DFT results

AgCoO2 (R-3m)
functional: WC
volume per atom: 10.5 Å³/atom

InGa3Se2S2 (P3m1)
functional: r²SCAN+D4
volume per atom: 24.4 Å³/atom